Calculated properties

## InSc2Y4BN8 in Pm, #6
PBE results
remark: doubtful
reciprocal of the direction-averaged inverse hole effective mass: 0.714 m₀